{"compound": "CuSbF6", "space_group": "Fm-3m", "method": "LDA", "energy of formation [eV/atom]": -2.17}
{"compound": "B2 CoGa", "system": "+0.75% isotropic strain within the (111) plane", "method": "r2SCAN", "lattice constant a [Å]": 2.854, "density [g/cm³]": 9.193, "mean distance to the nearest neighbour [Å]": 2.451, "shortest distance from Ga to its first shell of neighbours [Å]": 2.451, "longest distance from Ga to its first shell of neighbours [Å]": 2.478, "strain normal to the (111) plane [%]": -0.485, "measured": "unstrained CoGa (CsCl (B2) type, Pm-3m): a = 2.87 Å"}
{"compound": "Au4In3Sn3Sb2", "space_group": "R3m", "system": "+1% biaxial strain in the (0001) plane", "method": "optB88-vdW", "density of states within about 0.4 eV of the Fermi level [states/eV per atom]": 0.438}
{"compound": "C7H5NO5", "space_group": "P-1", "method": "rVV10", "hole mass (harmonic mean over directions) [m_e]": 2.827}
{"compound": "MgIr2Pb2", "space_group": "Pmmn", "system": "in the unit cell of MgIr2Sn2", "method": "PBEsol", "density of states within about 0.2 eV of the Fermi level [states/eV per atom]": 0.424}
{"compound": "Zr5Ti3Co2Ag6", "space_group": "I4mm", "system": "pressure: 5 GPa", "method": "PBEsol+DMFT", "largest lasting moment of a d shell in the paramagnet [μB]": 0.384, "largest instantaneous moment of a d shell [μB]": 1.713, "mass enhancement of the quasiparticles": 1.257}
{"compound": "InB3N3P", "space_group": "Amm2", "system": "pressure: 2 GPa", "method": "r2SCAN", "density of states within about 0.2 eV of the Fermi level [states/eV per atom]": 0.310}
{"compound": "Mg2HgSe2Te", "space_group": "Cmc21", "method": "LDA", "remark": "doubtful: it includes the strain energy of another functional's geometry", "energy of formation [eV/atom]": -0.80}